First-principles data

α-ZnP2O6 (C2/c); r2SCAN; lattice thermal conductivity along a at 300 K by the Boltzmann equation in r2SCAN 2.77 W/(m K); lattice thermal conductivity along b at 300 K by the Boltzmann equation in r2SCAN 2.56 W/(m K); lattice thermal conductivity along c at 300 K by the Boltzmann equation in r2SCAN 7.76 W/(m K); free path beyond which half of the heat is carried at 300 K by the Boltzmann equation in r2SCAN 8.4 nm; mean lattice thermal conductivity with one isotope of each element at 300 K by the Boltzmann equation in r2SCAN 4.27 W/(m K); share of the heat-carrying phonons' scattering that is by four-phonon collisions at 300 K by the Boltzmann equation in r2SCAN 14.1 %
Mn4Fe3Al (Fmmm), (133)-oriented surface; r2SCAN; surface energy 2.03 J/m²
Mo3B2 (P4/mbm); r2SCAN; root-mean-square Fermi velocity 5.56 10⁵ m/s; plasma frequency along a 5.96 eV; plasma frequency along b 5.96 eV; plasma frequency along c 5.13 eV
LiRu2Si (Fm-3m); r2SCAN; net magnetic moment 0.00 μB per atom
SrEr2O4 (Pnma); HSE06 (remark: 4f levels left out); calculated least direct gap 5.33 eV
TbNi2Ir3 (P6/mmm); isotropic Eliashberg theory in r2SCAN; superconducting temperature by isotropic Eliashberg theory 1.5 K
Sc3AgGa2 (P-3m1), (01-13)-oriented surface; r2SCAN; surface energy 1.36 J/m²
ScMg2Cu (I4/mmm); r2SCAN; formation energy -0.13 eV per atom
NaMg4Ga (Pmma), (101) surface; r2SCAN; surface energy 0.60 J/m²
NbIBr3 (Immm), (001)-oriented surface; r2SCAN+rVV10; surface energy 0.15 J/m²
Bi5Se8 (F-43m); Meep, on r2SCAN; wire-grid extinction ratio at 193 nm 8.4 dB; wire-grid transmittance at 193 nm 24 %
Mn3Al4 (Immm); revTPSS; formation energy -0.24 eV per atom